First-principles data

## Pb$_3$Cl$_4$Br$_2$ (space group P$\bar{3}$m1)
DFT-LDA results
second-order elastic constant C$_{33}$: 61.37 GPa
second-order elastic constant C$_{44}$: 17.95 GPa
VRH Poisson's ratio: 0.397
longitudinal acoustic velocity (polycrystalline average): 3.344 km s⁻¹
transverse sound velocity v$_t$ of the polycrystalline aggregate: 1.380 km s⁻¹
Debye temperature Θ$_D$ from the average sound velocity: 153.4 K

## Y4AlS3 (space group I4/mmm)
r²SCAN results
second-order elastic constant C$_{33}$: 190.8 GPa
second-order elastic constant C$_{44}$: 36.41 GPa
VRH Poisson's ratio: 0.233
longitudinal acoustic velocity (polycrystalline average): 5.814 km s⁻¹
transverse sound velocity v$_t$ of the polycrystalline aggregate: 3.429 km s⁻¹
Debye temperature Θ$_D$ from the average sound velocity: 399.3 K

## Ti6SnBi2 (space group P-62m), on the lattice of Zr6SnBi2
r²SCAN results
second-order elastic constant C$_{33}$: 64.22 GPa
second-order elastic constant C$_{44}$: 18.11 GPa
VRH Poisson's ratio: 0.335
longitudinal acoustic velocity (polycrystalline average): 2.857 km s⁻¹
transverse sound velocity v$_t$ of the polycrystalline aggregate: 1.424 km s⁻¹
Debye temperature Θ$_D$ from the average sound velocity: 165.6 K

## Cu$_2$TeBr$_6$ (space group R$\bar{3}$)
r²SCAN+D3(BJ) results
second-order elastic constant C$_{33}$: 24.21 GPa
second-order elastic constant C$_{44}$: 5.61 GPa
VRH Poisson's ratio: 0.294

## RbKSnCl6 (space group I-4)
HSE results
second-order elastic constant C$_{33}$: 14.14 GPa
second-order elastic constant C$_{44}$: 1.31 GPa
VRH Poisson's ratio: 0.369
longitudinal acoustic velocity (polycrystalline average): 2.160 km s⁻¹
transverse sound velocity v$_t$ of the polycrystalline aggregate: 0.986 km s⁻¹
Debye temperature Θ$_D$ from the average sound velocity: 106.1 K

## CaCdO2 (space group P4/mmm)
r²SCAN results
second-order elastic constant C$_{33}$: 235.9 GPa
second-order elastic constant C$_{44}$: 65.74 GPa
VRH Poisson's ratio: 0.274
longitudinal acoustic velocity (polycrystalline average): 6.273 km s⁻¹
transverse sound velocity v$_t$ of the polycrystalline aggregate: 3.501 km s⁻¹
Debye temperature Θ$_D$ from the average sound velocity: 487.5 K

## ordered ScP$_{0.5}$As$_{0.5}$ (space group P6$_3$/mmc)
HSE results
second-order elastic constant C$_{33}$: 194.8 GPa
second-order elastic constant C$_{44}$: 78.80 GPa
VRH Poisson's ratio: 0.221
longitudinal acoustic velocity (polycrystalline average): 6.769 km s⁻¹
transverse sound velocity v$_t$ of the polycrystalline aggregate: 4.052 km s⁻¹
Debye temperature Θ$_D$ from the average sound velocity: 493.2 K

## AlCrLa$_2$O$_6$ (space group P4/mmm)
r²SCAN results
remark: not the ground state
second-order elastic constant C$_{33}$: 395.0 GPa
second-order elastic constant C$_{44}$: 128.0 GPa
maximum local spin moment: 2.441 μ_B
VRH Poisson's ratio: 0.238
longitudinal acoustic velocity (polycrystalline average): 7.579 km s⁻¹
transverse sound velocity v$_t$ of the polycrystalline aggregate: 4.442 km s⁻¹

## Rh$_6$VNb (space group P$\bar{6}$m2)
r²SCAN results
second-order elastic constant C$_{33}$: 520.5 GPa
second-order elastic constant C$_{44}$: 113.6 GPa
VRH Poisson's ratio: 0.285
longitudinal acoustic velocity (polycrystalline average): 6.359 km s⁻¹
transverse sound velocity v$_t$ of the polycrystalline aggregate: 3.486 km s⁻¹
Debye temperature Θ$_D$ from the average sound velocity: 480.6 K

## GaAuNb (space group P$\bar{6}$m2), lattice fixed to that of ZrAuGa
GGA-PBEsol results
second-order elastic constant C$_{33}$: 106.5 GPa
second-order elastic constant C$_{44}$: 56.82 GPa
VRH Poisson's ratio: 0.303
longitudinal acoustic velocity (polycrystalline average): 3.964 km s⁻¹
transverse sound velocity v$_t$ of the polycrystalline aggregate: 2.106 km s⁻¹
Debye temperature Θ$_D$ from the average sound velocity: 267.1 K

## Sc$_4$PSe$_3$ (space group I4/mmm), lattice fixed to that of Sc$_4$AsSe$_3$
r²SCAN results
second-order elastic constant C$_{33}$: 160.0 GPa
second-order elastic constant C$_{44}$: 38.57 GPa
VRH Poisson's ratio: 0.239
longitudinal acoustic velocity (polycrystalline average): 5.726 km s⁻¹
transverse sound velocity v$_t$ of the polycrystalline aggregate: 3.352 km s⁻¹
Debye temperature Θ$_D$ from the average sound velocity: 404.7 K

## InAuS$_2$ (space group P4$_2$/m)
r²SCAN results
second-order elastic constant C$_{33}$: 61.46 GPa
second-order elastic constant C$_{44}$: 3.79 GPa
VRH Poisson's ratio: 0.260
longitudinal acoustic velocity (polycrystalline average): 1.862 km s⁻¹
transverse sound velocity v$_t$ of the polycrystalline aggregate: 1.061 km s⁻¹
Debye temperature Θ$_D$ from the average sound velocity: 113.1 K

## ZrAgSn (space group P-62m), on the lattice of ZrAgAl
GGA-PBEsol results
second-order elastic constant C$_{33}$: 205.2 GPa
second-order elastic constant C$_{44}$: 65.38 GPa
VRH Poisson's ratio: 0.396
longitudinal acoustic velocity (polycrystalline average): 5.045 km s⁻¹
transverse sound velocity v$_t$ of the polycrystalline aggregate: 2.094 km s⁻¹
Debye temperature Θ$_D$ from the average sound velocity: 267.5 K

## Al$_4$GaBP$_6$ (space group P3m1), lattice fixed to that of GaAl$_4$BAs$_6$
GGA-PBEsol results
second-order elastic constant C$_{33}$: 137.4 GPa
second-order elastic constant C$_{44}$: 41.77 GPa
VRH Poisson's ratio: 0.182
longitudinal acoustic velocity (polycrystalline average): 6.727 km s⁻¹
transverse sound velocity v$_t$ of the polycrystalline aggregate: 4.193 km s⁻¹
Debye temperature Θ$_D$ from the average sound velocity: 495.8 K

## Sn$_2$Nb$_2$S$_7$Se (space group P3m1)
rVV10 results
second-order elastic constant C$_{33}$: 42.58 GPa
second-order elastic constant C$_{44}$: 11.48 GPa
VRH Poisson's ratio: 0.252

## Ca3SnSe4 (space group P4/mmm)
r²SCAN results
second-order elastic constant C$_{33}$: 118.0 GPa
second-order elastic constant C$_{44}$: 23.13 GPa
VRH Poisson's ratio: 0.239
longitudinal acoustic velocity (polycrystalline average): 4.720 km s⁻¹
transverse sound velocity v$_t$ of the polycrystalline aggregate: 2.763 km s⁻¹
Debye temperature Θ$_D$ from the average sound velocity: 305.4 K

## Al$_3$AgCuCo (space group I4/mmm)
GGA-PBEsol results
second-order elastic constant C$_{33}$: 154.2 GPa
second-order elastic constant C$_{44}$: 84.17 GPa
VRH Poisson's ratio: 0.332
longitudinal acoustic velocity (polycrystalline average): 5.685 km s⁻¹
transverse sound velocity v$_t$ of the polycrystalline aggregate: 2.852 km s⁻¹
Debye temperature Θ$_D$ from the average sound velocity: 402.0 K

## B$_2$PAs (space group I$\bar{4}$2d)
HSE results
second-order elastic constant C$_{33}$: 331.2 GPa
second-order elastic constant C$_{44}$: 180.8 GPa
VRH Poisson's ratio: 0.132
estimated Vickers hardness (empirical correlation): 23.73 GPa
longitudinal acoustic velocity (polycrystalline average): 9.356 km s⁻¹
transverse sound velocity v$_t$ of the polycrystalline aggregate: 6.091 km s⁻¹

## SnZr$_2$S$_2$Se$_4$ (space group P3m1)
rVV10 results
second-order elastic constant C$_{33}$: 39.86 GPa
second-order elastic constant C$_{44}$: 8.26 GPa
VRH Poisson's ratio: 0.262

## W4AuGeC2 (space group P-6m2)
GGA-PBEsol results
second-order elastic constant C$_{33}$: 373.6 GPa
second-order elastic constant C$_{44}$: 93.70 GPa
VRH Poisson's ratio: 0.346
longitudinal acoustic velocity (polycrystalline average): 4.864 km s⁻¹
transverse sound velocity v$_t$ of the polycrystalline aggregate: 2.357 km s⁻¹
Debye temperature Θ$_D$ from the average sound velocity: 331.8 K

## Pt$_2$Sc$_3$Mg (space group P4/mmm)
GGA-PBEsol results
second-order elastic constant C$_{33}$: 98.24 GPa
second-order elastic constant C$_{44}$: 53.04 GPa
VRH Poisson's ratio: 0.293
longitudinal acoustic velocity (polycrystalline average): 4.293 km s⁻¹
transverse sound velocity v$_t$ of the polycrystalline aggregate: 2.323 km s⁻¹
Debye temperature Θ$_D$ from the average sound velocity: 290.4 K

## W$_2$Ba$_3$O$_9$ (space group R$\bar{3}$m)
GGA-PBEsol results
second-order elastic constant C$_{33}$: 168.6 GPa
second-order elastic constant C$_{44}$: 52.29 GPa
VRH Poisson's ratio: 0.268
longitudinal acoustic velocity (polycrystalline average): 4.967 km s⁻¹
transverse sound velocity v$_t$ of the polycrystalline aggregate: 2.795 km s⁻¹
Debye temperature Θ$_D$ from the average sound velocity: 385.1 K

## AlAgTi (space group P6$_3$/mmc)
optB88-vdW results
second-order elastic constant C$_{33}$: 159.7 GPa
second-order elastic constant C$_{44}$: 44.56 GPa
VRH Poisson's ratio: 0.300
longitudinal acoustic velocity (polycrystalline average): 5.443 km s⁻¹
transverse sound velocity v$_t$ of the polycrystalline aggregate: 2.910 km s⁻¹
Debye temperature Θ$_D$ from the average sound velocity: 379.1 K

## Cu$_2$BiLaO$_4$ (space group P$\bar{3}$m1)
HSE results
second-order elastic constant C$_{33}$: 187.5 GPa
second-order elastic constant C$_{44}$: 11.34 GPa
VRH Poisson's ratio: 0.380
longitudinal acoustic velocity (polycrystalline average): 4.650 km s⁻¹
transverse sound velocity v$_t$ of the polycrystalline aggregate: 2.046 km s⁻¹
Debye temperature Θ$_D$ from the average sound velocity: 264.1 K